First-principles data

- Mg4HfAg5(101) surface in P4/mmm, 12.5 Å thick film: r²SCAN specific surface energy 1.22 J/m^2
- Pt2PdSi4 in R-3m, (11-20) surface, 9.6 Å film: HISS calculated band-gap energy 0.00 eV
- Ga7P3As3Sb in Imm2, Fe substituting for Ga (site 7 of 7), 1 in 14: HISS calculated highest occupied to lowest unoccupied eigenvalue gap 0.646 eV, net spin magnetisation per cell 5 μB, max. atomic spin moment ms 3.879 μB
- BaScP(101) surface in P4/nmm, 7.8 Å thick film: HSE06 (remark: doubtful: it includes the strain energy of another functional's geometry) specific surface energy 0.86 J/m^2
- Ir2Ni3Cu3Al8 in P4mm, neutral iridium vacancy (VIr) (8-fold site), supercell of 32 atoms: r²SCAN electronic density of states near the Fermi level (within about 0.4 eV) 0.297 states/eV per atom
- YPd5Al2 in Fmmm, aluminum-site nickel (NiAl), 1 in every 8 substituted: r²SCAN+rVV10 substitution energy 2.17 eV
- BaAg2Zn2(100) surface in I4/mmm, 4.7 Å thick film: HSE06 calculated band-gap energy 0.00 eV
- Ba3Ti2PbO9 in Amm2: GGA-PBEsol a-axis length 12.03 Å, unit-cell parameter b 5.856 Å, lattice constant c 5.917 Å
- Sr6ZnBi2(10-10) surface in P-62m, 22.9 Å thick film: LDA WF 1.51 eV
- NaO2Br in P2_1/c, neutral oxygen interstitial (O_i), supercell of 32 atoms: DD-r²SCANH calculated largest energy gap near the Fermi level 5.340 eV, calculated highest occupied to lowest unoccupied eigenvalue gap 5.340 eV
- Ba2AuZn3 in Fmmm: HSEsol (remark: doubtful: it relaxed to a cell whose proportions differ from the given one's by over 8%) electronic density of states near the Fermi level (within about 0.4 eV) 0.573 states/eV per atom
- Mo3S3SeTe2 in Cm, neutral tellurium antisite on the sulfur site (TeS) (site 1 of 2), 36-atom simulation cell, with respect to the elemental phases: rVV10 formation energy 1.29 eV
- AlSCl, 2D form: HSEsol (remark: doubtful) ionization potential 8.79 eV
- CoNiInSb in P21, (100) surface, 4.9 Å film: HSE06 (remark: doubtful: it includes the strain energy of another functional's geometry) specific surface energy 0.08 J/m^2
- WSeTe, tungsten-site gallium (GaW) in a sheet, Ga doping level: 6.25%: HSE06 electronic density of states near the Fermi level (within about 0.4 eV) 0.151 states/eV per atom
- Pt2Ni5 in I4/mmm: LDA magnetic moment 0.52 Bohr magnetons per atom
- MgFeF4(001) surface in C2/c, 7.1 Å thick film: HSE06 calculated band-gap energy 3.74 eV
- LaY2AlO6 in R3: GGA-PBEsol formation energy per atom -3.44 eV atom⁻¹
- Cs2RbMnO4(100) surface in Imm2, 6.3 Å thick film: HSE06 ionization potential 4.12 eV
- RuAg2Zn5 in C2/m, zinc-site copper (CuZn) (next to 4 Ru and 8 Zn), 1 in every 20 substituted: PET-OMAD-S (machine-learned potential) substitution energy 0.07 eV
- TeSe2, neutral selenium vacancy (VSe) in a sheet, Se-rich case, periodic cell with 36 atoms: GGA-PBEsol formation energy 0.75 eV
- NbNiCuAl in F-43m: GGA-PBEsol bulk elastic modulus 184 GPa
- La2Cu3Ga6(10-10) surface in P-62m, 6.6 Å thick film: HSE06 (remark: doubtful: it includes the strain energy of another functional's geometry) specific surface energy 1.21 J/m^2
- LaPtAlSi2 in I4mm, neutral aluminum antisite on the lanthanum site (AlLa), 45-atom simulation cell, with respect to the elemental phases: r²SCAN-L (remark: doubtful: it includes the strain energy of another functional's geometry) formation energy 4.45 eV